Computed values

Crystal & Functional & Remark & Result \\
\hline
one In atom on free-standing monolayer GaS with one S vacancy in the upper face & rev-vdW-DF2 on r2SCAN+rVV10 geometries & not checked against measurements & barrier to pass through the sheet from where it lands (from above) 2.54 eV; barrier to pass through the sheet from where it lands (from below) 2.45 eV \\
single Ta atom on S-deficient freestanding monolayer GaS, one S atom removed from the top surface & RPBE on r2SCAN+rVV10 geometries & not checked against measurements; the top is a crossing of two electronic states; a trap on the path costs more to leave; from below, a trap on the path costs more to leave; assumes that the spin changes freely; this method shows no barrier at that structure & barrier to pass through the sheet from where it lands (from below) -0.07 eV \\
one sodium atom on free-standing graphene with a single carbon vacancy whose 3 rim atoms are replaced by nitrogen & HSE06+rVV10 on r2SCAN+rVV10 geometries & not checked against measurements & barrier to pass through the sheet from where it lands 4.59 eV \\
single Rh atom on free-standing 1H-MoS₂ monolayer with a double O_S substitution at one S column & RPBE on r2SCAN+rVV10 geometries & not checked against measurements & barrier to pass through the sheet from where it lands 3.46 eV \\
In single atom on free-standing 1L h-BN with a four-atom vacancy cluster (one N plus three neighbours) terminated by 6 H, one per rim atom & r2SCAN+rVV10 & not checked against measurements & barrier to pass through the sheet from where it lands 1.63 eV \\
single Fe adatom on free-standing monolayer h-BN containing a B monovacancy with its 3 edge atoms substituted by O & rev-vdW-DF2 on r2SCAN+rVV10 geometries & not checked against measurements; assumes that the spin changes freely & barrier to pass through the sheet from where it lands 1.62 eV \\
one Cr atom on free-standing pristine graphene sheet under 6% biaxial tension & HSE06+rVV10 on r2SCAN+rVV10 geometries & not checked against measurements; assumes that the spin changes freely & barrier to pass through the sheet from where it lands 3.47 eV \\
one Au atom on free-standing graphene with a divacancy whose 4 rim atoms are replaced by N and O in turn & RPBE on r2SCAN+rVV10 geometries & not checked against measurements & barrier to pass through the sheet from where it lands 1.52 eV \\
single calcium adatom on a suspended hexagonal SiO₂ bilayer without defects & RPBE on r2SCAN+rVV10 geometries & not checked against measurements & barrier to pass through the sheet from where it lands 1.74 eV \\
one chromium atom on a suspended hexagonal BN single layer with a four-atom nanopore centred on a missing B site, its three neighbours also missing & r2SCAN+rVV10 & not checked against measurements; the atom falls into the opening, which then holds it; leaving the opening costs more & barrier to pass through the sheet from where it lands 0.00 eV \\
isolated Ru atom on suspended defect-free single-layer 2H-MoS₂, strained 4% biaxially in tension & rev-vdW-DF2 on r2SCAN+rVV10 geometries & not checked against measurements; assumes that the spin changes freely & barrier to pass through the sheet from where it lands 0.95 eV; barrier to pass through the sheet from its deepest site 1.25 eV \\
one zinc atom on free-standing monolayer 1H-MoSe₂ with a vacancy of one molybdenum and three of its selenium neighbours (cut from the upper face) & RPBE on r2SCAN+rVV10 geometries & not checked against measurements; leaving the opening costs more & barrier to pass through the sheet from where it lands (from above) 0.18 eV; barrier to pass through the sheet from where it lands (from below) 0.05 eV \\
one K atom on a free-standing octahedral (1T) PtS₂ monolayer missing one S atom from its upper face & RPBE on r2SCAN+rVV10 geometries & not checked against measurements & barrier to pass through the sheet from where it lands (from above) 5.13 eV; barrier to pass through the sheet from where it lands (from below) 4.95 eV \\
one Sn atom on free-standing monolayer 1H-MoS2 with one Mo vacancy & r2SCAN+rVV10 & not checked against measurements; a trap on the path costs more to leave; leaving the opening costs more & barrier to pass through the sheet from where it lands 0.71 eV \\
one Hf atom on a free-standing octahedral (1T) PtSe₂ monolayer missing one Se atom from its upper face & rev-vdW-DF2 on r2SCAN+rVV10 geometries & not checked against measurements; may not be converged; from below, a trap on the path costs more to leave & barrier to pass through the sheet from where it lands (from above) 3.16 eV; barrier to pass through the sheet from where it lands (from below) 0.17 eV \\
one Rh atom on suspended single-layer 1H-WS₂ with two adjacent S2 double vacancies, each an empty column & rev-vdW-DF2 on r2SCAN+rVV10 geometries & not checked against measurements & barrier to pass through the sheet from where it lands 2.06 eV \\